{"compound": "a-SiO2 (4.1 F/nm²)", "system": "C atom (bonded to H, C and N; one of 2 alike) of intact adsorbed imidazole, coverage 0.69 per nm²", "method": "r²SCAN ΔSCF on r²SCAN+rVV10 geometries", "remark": "not checked against measurements; one small patch, and a learned potential made the glass; the surface is metastable, as it has a lower form", "core-level C 1s binding-energy shift (relative to C bonded to H, C and N in gaseous imidazole, 1.37 and 1.37 Å from its heavy neighbours) [eV]": 1.34, "initial-state part of the C 1s shift (relative to C bonded to H, C and N in gaseous imidazole, 1.37 and 1.37 Å from its heavy neighbours) [eV]": 2.29, "final-state (screening) part of the C 1s shift (relative to C bonded to H, C and N in gaseous imidazole, 1.37 and 1.37 Å from its heavy neighbours) [eV]": -0.95}